crystal  system  method  remark  result
monoclinic (P21/c) HfO2 with Zr on 25% of the cation sites, with the dopants filling adjacent cation planes in turn, normal to the polar phase's b axis  stress-free, Hf24Zr8O64 cell  LDA  not checked against measurements  energy above the polar orthorhombic phase (Pca2_1) -46.7 meV per formula unit
isolated slab with 8 metal-atom layers built from bulk P42/nmc HfO$_2$ in the (112) orientation  indexed on a 3.6 × 3.6 × 5.2 Å cell, with 1 × (3 O replaced by 2 N) on each face per 36 Å² cell  r2SCAN on r2SCAN+rVV10 geometries  not checked against measurements; the film left that phase as it relaxed, and what it became depends on the search  surface excess energy per unit area, averaged over the top and bottom surfaces and referenced to the crystal and free NH$_3$ and H$_2$O at 0 K 3.446 J/m²; energy with respect to the bulk monoclinic (P21/c) phase and isolated NH$_3$ and H$_2$O molecules at 0 K 1125.2 meV per cation; formation energy from the clean slab per 2 N substituted for 3 O (NH$_3$ consumed, H$_2$O released, negative if exothermic) 3.659 eV; absolute difference in E$_{vac}$ between the top and bottom surfaces 0.03 eV
C replacing N in the TiN(001)/m-HfO$_2$(010)/TiN(001) stack with 3.7 additional O per square nanometre  in the electrode's outer plane at interface 1, at a site bonded to 5 Ti, 9.4×10¹³ per cm²  HSE06  one site in one model; only its sign was checked against measurements  electron barrier shift (positive for an increase in effective work function) 0.00 eV
the gas-phase dissociation WCl3(OH)⁺ → WCl2(OH)⁺ + Cl  -  ωB97M-V//ωB97X-D3(BJ)  not checked against measurements; a ground state's spin is unsure  E$_{diss}$ at 0 K 3.69 eV
gaseous IrCp(CO)(PF3)⁺  doublet, cation of: carbonyl(cyclopentadienyl)(trifluorophosphine)iridium  ωB97X-D3(BJ)  -  ZPVE 2.878 eV
elementary step AlH(CH₃)₂F* + RuF₄* → Al(CH₃)₂F* + RuHF₄* on Al-terminated RuAl(100)  -  optB88-vdW//rev-vdW-DF2  this method puts whole depositions too far uphill  reaction energy E$_{rxn}$, non-interacting separate adsorbates 0.55 eV
perovskite phase of CaZrO$_3$  (110) film at 0% biaxial strain, space group P-1  PBEsol  not checked against measurements  lowest zone-center optical phonon frequency of the 20-atom cell without LO-TO splitting 77 cm^-1; highest Γ-point optical phonon frequency (20-atom cell, without LO-TO splitting) 762 cm^-1
gas-phase reaction Pt(dmap)2 → Pt(dmap) + dmap  dmap: 1-dimethylamino-2-propoxo  a collision-limit estimate on CCSD(T)//PBE0-D3(BJ)  not checked against measurements  log₁₀ of the upper-bound high-pressure-limit rate coefficient in s⁻¹ at 200 °C -37.7; log₁₀ of the upper-bound high-pressure-limit rate coefficient in s⁻¹ at 300 °C -27.1; log₁₀ of the upper-bound high-pressure-limit rate coefficient in s⁻¹ at 400 °C -19.7
pre-reaction complex in the gas-phase reaction of HfI$_4$ with Si(OH)(NH$_2$)$_3$ to give Hf(OSi(NH$_2$)$_3$)I3 and HI  singlet; second reactant: a molecular model of a silanol on nitride; surface modeled: silicon nitride  ωB97X-D3(BJ)  -  H-I bond distance (bond that forms during the reaction) 3.42 Å; H-I Mayer bond order (bond formed by the reaction) 0.00
reaction 53/3 CuAl2(s) + Cu(dmap)2(g) → 2/3 Al2O3(s) + 10/3 Al4C3(s) + 56/3 CuAl(s) + 2 AlN(s) + 12 H2(g)  dmap: 1-dimethylamino-2-propoxide  r2SCAN+rVV10//rev-vdW-DF2  this method missed its lab check, putting depositions too far uphill  electronic energy of reaction -16.70 eV; Gibbs reaction energy at 200 °C, all gases at 1 bar each -24.45 eV; Gibbs reaction energy at 300 °C, all gases at 1 bar each -25.47 eV; Gibbs reaction energy at 400 °C, all gases at 1 bar each -26.52 eV
cyclo[CCCH2CHCHCCH2CH] adsorbed on Rh(211)  -  optB88-vdW//rev-vdW-DF2  the same calculation in rev-vdW-DF2 missed its lab check  ΔE$_{form}$ (ref. CH$_4$(g) and H$_2$(g)) 7.88 eV
low-density a-InGaZnO$_4$ model with ρ = 5.24 g·cm⁻³  O atom (bonded to 2 Ga and 1 Zn at 1.83 to 1.93 Å), defect-free, quenched sample 8  HSE06 on r2SCAN geometries  such values missed their lab check; a learned potential made the glass  ¹⁷O quadrupolar coupling constant C_Q 4.53 MHz